{"formula": "reaction O2* → 2 O* on Al-terminated RuAl(100) precovered with 16.7 O per nm²", "case": "lateral cell area: 1.07 nm²", "xc": "harmonic transition-state theory on rev-vdW-DF2", "remark": "this method missed its lab check on clean surfaces' barriers; the layer has a lower arrangement that the search missed; the barrier may be too high, as the path starts above the reactants' lowest state; the surface itself rearranges; counts from the reactant's rearranged layer; the top may be too high, as its layer is in a higher form than the reactant's; any barrier to entering the layer is left out; no saddle was found on the path", "log10 of the reaction probability per collision from the gas (300 °C, if the layer doesn't block it)": 0.0}
{"formula": "CO2* dissociation to CO* + O* on C/Mo(110) with 5.3 C atoms/nm²", "case": "lateral cell area: 1.12 nm²", "xc": "harmonic transition-state theory on optB88-vdW//rev-vdW-DF2", "remark": "the same calculation in rev-vdW-DF2 missed its lab check on clean surfaces' barriers; the layer has a lower arrangement that the search missed; the surface itself rearranges; any barrier to entering the layer is left out", "log10 of the reaction probability per collision from the gas (300 °C, if the layer doesn't block it)": 0.0}
{"formula": "reaction Ru(chd)(CO)3* → Ru(chd)(CO)2* + CO* on Ru(0001) precovered with 10.1 H per nm²", "case": "1.59 nm² cell, chd: 1,3-cyclohexadiene", "xc": "harmonic transition-state theory on rev-vdW-DF2", "remark": "this method missed its lab check on clean surfaces' barriers; the search may have missed a lower arrangement of the layer; no saddle was found on the path; may be too fast, as any rise to the separated fragments isn't counted", "log10 of the reaction probability per collision from the gas (300 °C, if the layer doesn't block it)": 0.0}
{"formula": "bond cleavage in NH3* yielding NH2* and H* on the (111) facet of Ir after preadsorption of 1.2 C5H4Et per nm²", "case": "lateral cell area: 1.61 nm²", "xc": "harmonic transition-state theory on rev-vdW-DF2", "remark": "this method missed its lab check on clean surfaces' barriers; any barrier to entering the layer is left out", "log10 of the reaction probability per collision from the gas (300 °C, if the layer doesn't block it)": -3.5}
{"formula": "the reaction Cu(hfac)2* → Cu(CF3C(O)CC(CF3)O)(hfac)* + H* on Al-terminated θ-CuAl2(001) precovered with 2.7 CH3 per nm²", "case": "1.83 nm² cell, hfac: hexafluoroacetylacetonate", "xc": "harmonic transition-state theory on optB88-vdW//rev-vdW-DF2", "remark": "the same calculation in rev-vdW-DF2 missed its lab check on clean surfaces' barriers; the barrier may be too high, as the path starts above the reactants' lowest state; the surface itself rearranges; may be too fast, as any rise to the separated fragments isn't counted", "log10 of the reaction probability per collision from the gas (300 °C, if the layer doesn't block it)": 0.0}
{"formula": "CH3CH2OH* dissociation to CH3CH2O* + H* on Cl/Rh(111) with 6.0 Cl atoms/nm²", "case": "lateral cell area: 1.01 nm²", "xc": "harmonic transition-state theory on optB88-vdW//rev-vdW-DF2", "remark": "the same calculation in rev-vdW-DF2 missed its lab check on clean surfaces' barriers; any barrier to entering the layer is left out", "log10 of the reaction probability per collision from the gas (300 °C, if the layer doesn't block it)": -4.1}
{"formula": "the reaction Si2H6* → 2 SiH3* on Si-terminated tetragonal MoSi2(112) precovered with 12.1 O per nm²", "case": "1.24 nm² cell", "xc": "harmonic transition-state theory on r2SCAN+rVV10//rev-vdW-DF2", "remark": "the same calculation in rev-vdW-DF2 missed its lab check on clean surfaces' barriers; the layer has a lower arrangement that the search missed; the surface itself rearranges; the layer rearranges into a lower form than its reference; may include a further rebuilding of the surface; only an estimate, as no saddle converged", "log10 of the reaction probability per collision from the gas (300 °C, if the layer doesn't block it)": -18.0}